Simulation summary

We ran HSE06 hybrid DFT on GeSb8Te [Cm, #8] and found that its calculated bandgap is 0.00 eV. When CsNb2O4 [P4/mmm] is calculated with r2SCAN meta-GGA, the calculated bandgap is 0.00 eV. We ran MS2 on Pt3CuBe4 [Im-3m, #229] and found that its formation energy from the elements is -0.61 eV per atom. We ran r2SCAN meta-GGA on Ca2Hf3Ge4 [Pnma, #62] and found that its magnetic moment per atom is 0.00 μB per atom.